Within HSE, an In atom occupying a Zn lattice site (In(Zn)) in ilmenite-type ZnSiO₃ (space group R3̄) (substitution level 1/8) is found to have a theoretical widest DOS gap near the Fermi level EF of 4.817 eV and a theoretical energy of the lowest unoccupied state relative to the highest occupied state of 0.000 eV.
The (1 1 0) facet of L21 MnRh₂Al (4.2 Å thick film) was studied in HSE, where its electron work function equals 4.6 eV.